Simulation summary

gas-phase CO⁺ formation via e⁻ + Ru(CO)4(NH3) → Ru(CO)3(NH3) + CO⁺ + 2e⁻ / r2SCAN-D4//ωB97X-D3(BJ) (remark: not checked against measurements) / thermochemical threshold energy at 0 K: 15.19 eV
amorphous In-Zn oxide (In:Zn = 5:1), In atom (bonded to 6 O; 3.00 Å from the defect) at interstitial H (charge +1; as a hydroxyl; nearest metals In at 2.5 Å, In at 2.6 Å, In at 2.7 Å, In at 2.9 Å and In at 3.0 Å) / HSE06 on r2SCAN geometries (remark: such values missed their lab check, which had only other elements; a learned potential made the glass) / quadrupole coupling C_Q of ¹¹⁵In: 175 MHz
clean Ru(0001), O atom (bonded to H and S) of intact adsorbed MeSO3H, adsorbate coverage of 0.99 per nm² / r2SCAN ΔSCF on r2SCAN+rVV10 geometries (remark: not checked against measurements; at best metastable, as a reacted form is lower) / core-level O 1s binding-energy shift (relative to O bonded to H and S in gaseous MeSO3H, after adding the adsorbate-free surface's work function): -1.62 eV / initial-state part of the O 1s shift (relative to O bonded to H and S in gaseous MeSO3H, after adding the adsorbate-free surface's work function): 1.45 eV / final-state (screening) part of the O 1s shift (relative to O bonded to H and S in gaseous MeSO3H, after adding the adsorbate-free surface's work function): -3.07 eV
trimethylsilyldimethylamine adsorbed on unpassivated cobalt (0001), not dissociated, surface concentration 1.19E14 cm-2 / r2SCAN+rVV10 / deformation energy of the surface: 0.29 eV / deformation energy of the adsorbate: 0.25 eV / interaction energy of the deformed adsorbate and surface: -1.60 eV / nonlocal dispersion term of the adsorption energy: -0.66 eV
amorphous InGaZnO4 of low density (5.24 g/cm³), Ga atom (bonded to 4 O; 3.24 Å from the defect) at an O vacancy holding two H (charge +2; as one H on metal and a hydroxyl; the missing O was bonded to 2 In and 1 Ga; nearest metals Ga at 1.8 Å, In at 2.3 Å, In at 2.4 Å, Ga at 3.2 Å and In at 3.4 Å) / HSE06 on r2SCAN geometries (remark: such values missed their lab check; a learned potential made the glass) / quadrupole coupling C_Q of ⁷¹Ga: -23.8 MHz
α-quartz SiO2(10-10) with 7.6 vicinal silanols per nm², reaction O-H* + HfCl4 → O-HfCl3* + HCl (first ligand exchange), 1.31 nm² surface cell / transition-state theory on RPBE//r2SCAN+rVV10 (remark: r2SCAN+rVV10 missed its lab check on barriers; a lower path may exist) / log10 of the rate of crossing the barrier in s⁻¹ (from the gas at 1 Torr, per free site, 100 °C): -11.4 / log10 of the rate of crossing the barrier in s⁻¹ (from the gas at 1 Torr, per free site, 200 °C): -8.7 / log10 of the rate of crossing the barrier in s⁻¹ (from the gas at 1 Torr, per free site, 300 °C): -6.9 / log10 of the rate of crossing the barrier in s⁻¹ (from the gas at 1 Torr, per free site, 400 °C): -5.6
the gas-phase reaction Ga(tBu)3 + NH3 → Ga(tBu)2(NH2) + isobutane / PBE0-D3(BJ) (remark: not checked against measurements; the barrier from the reactants' complex may be much higher) / activation enthalpy at 298 K (one step, from separated reactants): 53.3 kJ/mol / activation entropy at 298 K and 1 bar (one step, from separated reactants): -154 J/(mol K)
single Ca adatom on free-standing pristine graphene / r2SCAN+rVV10 (remark: this method missed its lab check; may not be converged) / binding energy (at its deepest site, against the free atom, positive if bound): 1.19 eV / energy relative to the free atom (at the transition state for passing through): 10.22 eV / energy relative to bulk Ca (at its deepest site): 1.04 eV / energy relative to bulk Ca (at the transition state for passing through): 12.46 eV
gaseous GaCl(NMe2)2⁺, doublet, cation of: chlorobis(dimethylamido)gallium / ωB97X-D3(BJ) / Ga-Cl distance: 2.090 Å / shortest Ga-N distance (center to ligand): 1.769 Å / longest Ga-N distance (center to ligand): 1.970 Å / smallest Cl-Ga-N angle: 108 degrees / largest Cl-Ga-N angle: 134 degrees / N-Ga-N angle: 118 degrees
aqueous conversion of [TiF5(H2O)]²⁻ (octahedral, doublet) to [TiF5]²⁻ (trigonal bipyramidal, doublet), equation balanced using liquid H2O / LC-ωPBE-D3(BJ)/SMD//B3LYP-D4 with no outer waters (remark: not checked against measurements) / standard Gibbs energy change at 25 °C: 1.3 kJ/mol
2H-MoS2 (P6_3/mmc), W at an interstitial site (W_{i}) / DD-RSH-CAM (remark: a lower state may be missing; a charge may not be stable; this method missed its lab check on levels) / zero phonon line (hole capture at charge +1): 0.75 eV / relaxation energy (hole capture at charge +1): 0.05 eV / emission peak if radiative (hole capture at charge +1): 0.70 eV / emission width at 300 K (hole capture at charge +1): 0.12 eV
(1,5-cyclooctadiene)(ethylcyclopentadienyl)iridium adsorbed on Ir(111), with a quarter layer of O in fcc hollows (2×2), not dissociated, surface concentration 0.98E14 cm-2 / vdW-DF2 / shortest bond from adsorbate C to surface Ir: 2.39 Å